First-principles data

We ran DFT-PBE on the N5 Sc4 Y1 (100) surface (C2/m) (14.1 Å slab) and found that its mean nearest-neighbor separation is 2.160 Å, its distance between the top and bottom atomic planes of the slab is 12.63 Å and its separation of the closest pair of atoms is 2.021 Å.
When Mn substituting for Fe in B2 FeCo (Pm-3m) (1 in 16) is calculated with DFT-PBEsol, the net spin magnetization integrated over the cell is 71.53 μ_B and the largest local spin magnetic moment μ_spin is 3.009 μ_B.